First-principles data

## Au_5 on clean ZrN(100), putative global minimum, unreacted with the surface
RPBE results
remark: the same calculation in r2SCAN+rVV10 missed its lab check; a larger cell may hold a lower, longer shape; the program warned about an electronic state
reaction energy for cluster(N) → cluster(N−1) + isolated adatom, all adsorbed: -0.02 eV

## NH₂/NH-bearing a-Si₃N₄ in a rearranged geometry after 2.6 NH₂ → Br substitutions per nm², reaction NH2(surface) + HBr(g) → Br(surface) + NH3(g), surface unit cell of 1.16 nm²
rev-vdW-DF2//r2SCAN+rVV10 results
remark: not checked against measurements; its edge-sharing tetrahedra may be unusually reactive; one patch of a glass that a learned potential made
integral reaction energy at this coverage, averaged from zero coverage: -0.35 eV
ΔE_r averaged over the coverage interval starting at 1.7 nm⁻² and ending at this coverage: -0.18 eV

## (1̄11) surface of monoclinic HfO₂, bare at first, after ligand exchange of 5.3 O per nm² at a ratio of 2 F per O, reaction O(surface) + F2(g) → 2 F(surface) + 1/2 O2(g), surface unit cell of 1.31 nm²
HSE06//r2SCAN+rVV10 results
remark: not checked against measurements
integral reaction energy at this coverage, averaged from zero coverage: -4.97 eV

## reaction Ir(EtCp)(chd)(g) + 26 H2O(g) → Ir(s) + 13 CO2(g) + 69/2 H2(g), chd: 1,3-cyclohexadiene
CCSD(T) with measured sublimation enthalpies results
reaction enthalpy at 298 K: 11.09 eV